{"formula": "tin(IV) bromide", "sg": "P-43m", "xc": "HSE06+D3", "theoretical E_gap [eV]": 3.64}
{"formula": "ordered Ga₀.₇₅In₀.₂₅P₀.₇₅Sb₀.₂₅", "sg": "Amm2", "xc": "rSCAN", "theoretical E_gap [eV]": 0.69}
{"formula": "discandium carbide", "sg": "R-3m", "xc": "BEEF-vdW", "theoretical E_gap [eV]": 0.00}
{"formula": "Al₃P₂As", "sg": "Imm2", "case": "(001) biaxial strain, ε = -1.6%", "xc": "DFT (PBEsol)", "theoretical E_gap [eV]": 1.19}
{"formula": "mercury sulfide", "sg": "C2", "measured": "HgS (α, P3121): band gap 2.03 eV (direct)", "xc": "r2SCAN+D3(BJ)", "theoretical E_gap [eV]": 1.73}
{"formula": "PdPtSi₂", "sg": "Pmc2₁", "case": "in the CoPtSi₂ lattice", "xc": "BEEF-vdW", "theoretical E_gap [eV]": 0.00}
{"formula": "lithium hexafluoroplumbate", "sg": "P-31m", "xc": "HSE06 hybrid DFT", "theoretical E_gap [eV]": 5.39}
{"formula": "LuCo₂", "sg": "I4₁/amd", "measured": "LuCo2 (Fd-3m): band gap 0 eV (a metal, no gap)", "xc": "optB88-vdW", "theoretical E_gap [eV]": 0.00}
{"formula": "HfFeIrIn", "sg": "F-43m", "case": "(110) biaxial strain, ε = +2.4%", "xc": "HSE06 hybrid DFT", "remark": "doubtful", "theoretical E_gap [eV]": 0.53}
{"formula": "BaHfAs₂O₈", "sg": "C2/m", "xc": "HSE06 hybrid DFT", "theoretical E_gap [eV]": 6.09}
{"formula": "AgCuHgSnTe₄", "sg": "I-4", "xc": "DFT-LDA", "theoretical E_gap [eV]": 0.00}
{"formula": "InGa2Al2P5", "sg": "I-4m2", "case": "on the lattice of InGa2Al2As5", "xc": "HSE06 hybrid DFT", "theoretical E_gap [eV]": 1.77}